Simulation summary

| Formula | System | Functional | Remark | Result |
|---|---|---|---|---|
| reaction of Co(CH2CHCH2)(CO)3 with HCl to form CoCl(CO)3 and CH3CHCH2 in the gas phase | - | PBE0-D3(BJ)//ωB97X-D3(BJ) | the same calculation in ωB97M-V missed its lab check on transition metals' reaction enthalpies | reaction enthalpy ΔH_r (298 K) -63.5 kJ/mol |
| the gas-phase oxidative addition Ru(C2H5)Cp(CO) + CH3CH2I → Ru(C2H5)2CpI(CO) | - | PW6B95-D3(BJ)//ωB97X-D3(BJ) | the same calculation in ωB97M-V missed its lab check on transition metals' reaction enthalpies | reaction enthalpy ΔH_r (298 K) -39.3 kJ/mol |
| the gas-phase oxidative addition Rh(Me-amd)(CO)2 + HCl → RhH(Me-amd)Cl(CO)2 | Me-amd: N,N'-dimethylacetamidinate | PBE0-D3(BJ)//ωB97X-D3(BJ) | the same calculation in ωB97M-V missed its lab check on transition metals' reaction enthalpies; a species has a lower, rearranged form; the path may end in a higher isomer of the product | reaction enthalpy ΔH_r (298 K) -16.1 kJ/mol |
| gas-phase reaction Bi(NEtMe)3 → Bi(NHMe)(NEtMe)2 + C2H4 | - | ωB97M(2)//PBE0-D3(BJ) | not checked against measurements | ΔrH(298 K) 85.5 kJ/mol |
| metathesis reaction RhF6 + SiH2Cl2 → RhHF5 + SiHCl2F in the gas phase | - | ωB97M-V//ωB97X-D3(BJ) | not checked against measurements; a species has a lower, rearranged form | reaction enthalpy ΔH_r (298 K) -218.3 kJ/mol; ΔG_rxn (100 °C, 1 bar) -235.2 kJ/mol; ΔG_rxn (200 °C, 1 bar) -239.4 kJ/mol; ΔG_rxn (300 °C, 1 bar) -243.7 kJ/mol; ΔG_rxn (400 °C, 1 bar) -247.8 kJ/mol |
| gas-phase reaction Hdmap → CH3N(CH2)CH3 + CH3CHOH | Hdmap: 1-dimethylamino-2-propanol | rev-vdW-DF2//PBE0-D3(BJ) | not checked against measurements | heat of reaction, ΔH, at 298 K 308.4 kJ/mol |
| the gas-phase protolysis IrF6 + CH3OH → Ir(CH3O)F5 + HF | - | ωB97M-V//ωB97X-D3(BJ) | this method missed its lab check on transition metals' reaction enthalpies; strong spin-orbit coupling is left out | reaction enthalpy ΔH_r (298 K) -63.2 kJ/mol; ΔG_rxn (100 °C, 1 bar) -63.5 kJ/mol; ΔG_rxn (200 °C, 1 bar) -63.6 kJ/mol; ΔG_rxn (300 °C, 1 bar) -63.8 kJ/mol; ΔG_rxn (400 °C, 1 bar) -64.1 kJ/mol |
| the gas-phase reaction Zr(NMe2)3(OMe) → ZrH(NMe2)3 + HCHO | - | ωB97M-V//PBE0-D3(BJ) | not checked against measurements | ΔrH(298 K) 249.5 kJ/mol; free energy change ΔG for the reaction at 298 K, 1 bar 208 kJ/mol; free energy change ΔG for the reaction at 500 K, 1 bar 177 kJ/mol; free energy change ΔG for the reaction at 700 K, 1 bar 144 kJ/mol |
| gas-phase reaction GaMe2(iPr) → GaHMe2 + propene | - | ωB97M(2)//PBE0-D3(BJ) | not checked against measurements | ΔrH(298 K) 94.9 kJ/mol |
| gas-phase reaction Hhfac → CF3C(OH)CHCO + CF3 | Hhfac: hexafluoroacetylacetone (enol), hfac: hexafluoroacetylacetonate | r²SCAN+rVV10//PBE0-D3(BJ) | not checked against measurements | heat of reaction, ΔH, at 298 K 350.8 kJ/mol |
| gas-phase reaction SiCl(CH3)3 + SiH3OH → Si(CH3)3(OSiH3) + HCl | second reactant: a molecular model of a lone silanol, in its smallest model; surface modeled: silica | CCSD(T)//ωB97X-D3(BJ) | not checked against measurements | reaction enthalpy ΔH_r (298 K) -15.9 kJ/mol |
| gas-phase reaction AlMe2(OEt) → AlHMe2 + MeCHO | - | ωB97M(2)//PBE0-D3(BJ) | not checked against measurements | ΔrH(298 K) 200.1 kJ/mol |
| oxidative addition RhCl(CO)2(g) + SiH2Cl2(g) → Rh(SiH2Cl)Cl2(CO)2(g) | - | PW6B95-D3(BJ)//ωB97X-D3(BJ) | the same calculation in ωB97M-V missed its lab check on transition metals' reaction enthalpies | reaction enthalpy ΔH_r (298 K) -39.0 kJ/mol |
| gas-phase oxidative addition Rh(hfac)(CO)2 + H2 → RhH2(hfac)(CO)2 | hfac: hexafluoroacetylacetonate | PW6B95-D3(BJ)//ωB97X-D3(BJ) | the same calculation in ωB97M-V missed its lab check on transition metals' reaction enthalpies | reaction enthalpy ΔH_r (298 K) 56.0 kJ/mol |
| gas-phase abstraction Rh(acac)(cod) + OH → Rh(cyclo[CH2CH2CHCHCH2CHCHCH])(acac) + H2O | acac: acetylacetonate, cod: 1,5-cyclooctadiene | PW6B95-D3(BJ)//ωB97X-D3(BJ) | the same calculation in ωB97M-V missed its lab check on transition metals' reaction enthalpies | reaction enthalpy ΔH_r (298 K) -126.1 kJ/mol |
| gas-phase reaction Ge(OtBu)4 + H2S → Ge(OtBu)3(SH) + tBuOH | - | PBE0-D3(BJ) | not checked against measurements | ΔrH(298 K) -4.0 kJ/mol; ΔrS(298 K, 1 bar) 54 J/(mol K) |
| gas-phase reaction HfCl3 → HfCl2 + Cl | - | r²SCAN+rVV10//PBE0-D3(BJ) | not checked against measurements | heat of reaction, ΔH, at 298 K 523.9 kJ/mol |
| gas-phase reaction Nb(NMe2)5 → NbH(NMe2)4 + MeN=CH2 | - | ωB97M-V//PBE0-D3(BJ) | not checked against measurements | ΔrH(298 K) 151.2 kJ/mol; free energy change ΔG for the reaction at 298 K, 1 bar 89 kJ/mol; free energy change ΔG for the reaction at 500 K, 1 bar 48 kJ/mol; free energy change ΔG for the reaction at 700 K, 1 bar 9 kJ/mol |
| gas-phase reaction Al(C2H5)F2 → AlF2 + C2H5 | - | ωB97M(2)//PBE0-D3(BJ) | not checked against measurements | heat of reaction, ΔH, at 298 K 330.2 kJ/mol |
| gas-phase reaction HfCl4 + SiH(OSiH3)3 → HfHCl3 + SiCl(OSiH3)3 | second reactant: a molecular model of a hydride; surface modeled: silica | CCSD(T)//ωB97X-D3(BJ) | not checked against measurements | reaction enthalpy ΔH_r (298 K) 96.0 kJ/mol |
| the gas-phase abstraction SiCl4 + SiH3 → SiCl3 + SiH3Cl | - | PW6B95-D3(BJ)//ωB97X-D3(BJ) | - | reaction enthalpy ΔH_r (298 K) -4.6 kJ/mol |
| oxidative addition Co(CH2CHCH2)(CO)2(g) + NH3(g) → CoH(CH2CHCH2)(NH2)(CO)2(g) | - | PW6B95-D3(BJ)//ωB97X-D3(BJ) | the same calculation in ωB97M-V missed its lab check on transition metals' reaction enthalpies; a species has a lower, rearranged form | reaction enthalpy ΔH_r (298 K) 126.1 kJ/mol |
| gas-phase reaction Hf(NMe2)3(OMe) → HfH(NMe2)3 + HCHO | - | CCSD(T)//PBE0-D3(BJ) | not checked against measurements | ΔrH(298 K) 254.5 kJ/mol |
| gas-phase reaction CH3CCC(CH3)O → CH3CCCO + CH3 | - | ωB97M(2)//PBE0-D3(BJ) | - | heat of reaction, ΔH, at 298 K 366.1 kJ/mol |